Simulation summary

Task: estimate the DFT-r2SCAN result for CdCuOS (P4/nmm).
Answer: elastic constant C33 45.90 GPa, elastic constant C44 5.27 GPa and Poisson's ratio (Hill average) 0.340

Task: estimate the DFT (LDA) result for TaVMn4Ga2 (I4/mmm) (remark: doubtful: the result may owe much to the strain of another method's geometry).
Answer: magnetic moment 0.5 μB per atom

Task: estimate the DFT-HSE06 result for Ta5Mo (P-3m1).
Answer: volume 18 Å³ per atom

Q: What does SevenNet-0 (machine-learned potential) give for bcc columbium (+2% biaxial strain in the (001) plane, other dimensions held)?
A: The energy relative to the unstrained cell is 15.79 meV/atom and the mean in-plane stress, positive in tension is 6.574 GPa.